otherwise adsorbate-free Si(001)(2×1), band of the Si-Cl stretch of Cl bonded to Si (mixed with the motion of the slab's own bonds; one mode per cell) at the reacting site before the step Cl* + H* → HCl(g) (at neighbouring atoms of two dimers in one row (Si-Cl and Ge-H)), 2.4 nm² cell by DFT-PBEsol (remark: not checked against measurements) -> out-of-plane IR intensity per cell 24 km/mol
OH-terminated amorphous SiO2 (4.1 OH nm⁻²), band of the antisymmetric Si-O stretch of O bonded to two Si (one mode per cell) at the reacting site before the step O-SiHCl2* + H2O → O-SiHCl(OH)* + HCl (earlier: SiHCl3 binds at O-H and loses Cl as HCl), 1.5 nm² cell by DFT-PBEsol (remark: not checked against measurements; one small patch, and a learned potential made the glass; rough, from few k-points) -> IR band intensity per simulation cell (sum over both field directions parallel to the surface) 380 km/mol